With HSE06 on r²SCAN geometries (VASP), we obtain for arsenic substituting for silicon at a double Shockley-type stacking fault on (0001), (6,2) in Zhdanov notation, in SiC (space group No. 186) (4H polytype, Zhdanov numbers counted towards the Si face, charge +1, relative to its cubic site in the bulk on the polar fault's lower-energy side) (remark: not checked against measurements; uncertain by about 0.01 eV from the potential step across the fault) a site energy E_site in cubic (ABC) stacking at a distance of 0.9 Å from the central plane of the fault in the anion-face direction of 0.087 eV, a segregation energy in a cubic-stacked layer 1.6 Å from the fault centre towards the cation face of 0.154 eV and a site energy E_site in cubic (ABC) stacking at a distance of 3.5 Å from the central plane of the fault in the anion-face direction of 0.020 eV.